DFT results

Within r2SCAN+D3(BJ), Zr4SnS7Se3 [P3m1] is found to have a density of 4.426 g/cm³, a mean nearest-neighbour distance of 2.591 Å, a lattice parameter a of 3.706 Å, a c lattice constant of 29.80 Å and an average Zr-site bond length (6 nearest neighbors) of 2.596 Å.
BiCd2GeP3Si [P1] was studied in DFT-HSE06, where its density equals 5.341 g/cm³, its mean nearest-neighbour distance equals 2.394 Å, its lattice parameter a equals 5.862 Å, its b-axis length equals 6.028 Å, its c lattice constant equals 6.857 Å and its average Bi-site bond length (4 nearest neighbors) equals 2.745 Å.
Within DFT-PBEsol, Sb4Si3 [C2/m] (at 7.5 GPa) is found to have a density of 6.720 g/cm³, a mean nearest-neighbour distance of 2.628 Å and a d_avg (Si site to first-shell neighbours) of 2.941 Å.
B6LaNi12 [R-3m] was studied in DFT-PBEsol, where its density equals 7.950 g/cm³, its mean nearest-neighbour distance equals 2.085 Å, its lattice parameter a equals 9.472 Å, its c lattice constant equals 7.323 Å and its d_avg (Ni site to first-shell neighbours) equals 2.053 Å.
ZnCdP8 [P-1] was studied in DFT-PBEsol, where its density equals 3.734 g/cm³, its mean nearest-neighbour distance equals 2.254 Å, its lattice parameter a equals 5.053 Å, its b-axis length equals 5.087 Å, its c lattice constant equals 7.473 Å and its d_avg (P site to first-shell neighbours) equals 2.313 Å.
Cu3Au-type Ni3Sn (-0.5% biaxial strain in the (001) plane) was studied in DFT-r2SCAN, where its density equals 9.777 g/cm³, its mean nearest-neighbour distance equals 2.597 Å, its minimum distance from Ni to its nearest neighbors equals 2.597 Å, its d_max from Ni to its first coordination shell equals 2.611 Å and its lattice strain perpendicular to the (001) planes equals 0.534 %.
CrMn2 [Fd-3m] was studied in DFT-r2SCAN, where its density equals 8.151 g/cm³, its mean nearest-neighbour distance equals 2.398 Å, its lattice parameter a equals 6.414 Å and its average Cr-site bond length (16 nearest neighbors) equals 2.689 Å.
Within DFT-HSE06, AsK2PPb2 [R3m] is found to have a density of 5.059 g/cm³, a mean nearest-neighbour distance of 2.923 Å, a lattice parameter a of 4.198 Å, a c lattice constant of 38.61 Å and an average K-site bond length (3 nearest neighbors) of 3.228 Å.
FeLa2Se6Ti [Fm-3m] was studied in DFT-PBEsol, where its density equals 6.364 g/cm³, its mean nearest-neighbour distance equals 2.576 Å, its lattice parameter a equals 9.629 Å and its average Ti-site bond length (6 nearest neighbors) equals 2.458 Å.
Within DFT-PBEsol, Cu2Ga2La [P4/nmm] is found to have a density of 7.557 g/cm³, a mean nearest-neighbour distance of 2.603 Å, a lattice parameter a of 4.238 Å, a c lattice constant of 9.920 Å and an average La-site bond length (16 nearest neighbors) of 3.247 Å.
CoIrOs4Si2 [P-4m2] was studied in DFT-PBEsol, where its density equals 16.98 g/cm³, its mean nearest-neighbour distance equals 2.609 Å, its lattice parameter a equals 3.738 Å, its c lattice constant equals 7.476 Å and its d_avg (Os site to first-shell neighbours) equals 2.733 Å.
Within r2SCAN+rVV10, CuGeIn2O5 [P3m1] is found to have a density of 6.732 g/cm³, a mean nearest-neighbour distance of 2.125 Å, a lattice parameter a of 3.294 Å, a c lattice constant of 11.70 Å and an average Cu-site bond length (6 nearest neighbors) of 2.251 Å.